First-principles data

r2SCAN ΔSCF on r2SCAN+rVV10 geometries gives an F atom (in F5Mo; bonded to Mo; F-Mo 1.82 Å) of reacted MoF6 (split into F5Mo (on O and W) and F (on W)) on W(110) slab with a p(2×1) array of O adatoms in threefold-coordinated hollows (½ monolayer) (adsorbate coverage of 0.88 per nm²) (remark: not checked against measurements; other products may be lower) a BE(F 1s) + Φ(adsorbate-free surface) − BE(F 1s, F bonded to Mo in MoF<sub>6</sub> gas) of -3.68 eV, a F 1s BE shift, initial-state part (adsorbate-free surface WF added, reference: F bonded to Mo in gas-phase MoF<sub>6</sub>) of -0.64 eV and an electronic relaxation part of the work-function-corrected fluorine 1s XPS shift vs. F attached to Mo in MoF<sub>6</sub> vapour (Φ of the adsorbate-free surface added) of -3.04 eV.

RPBE ΔSCF on r2SCAN+rVV10 geometries gives an F atom (bonded to 2 Al of the surface) of reacted NF3 (split into N (on Al) and 3 × F (on Al)) on bare Al(111) (coverage 0.91 per nm²) (remark: not checked against measurements; other products may be lower) a BE(F 1s) + Φ(adsorbate-free surface) − BE(F 1s, F bonded to N in NF<sub>3</sub> gas) of -4.75 eV.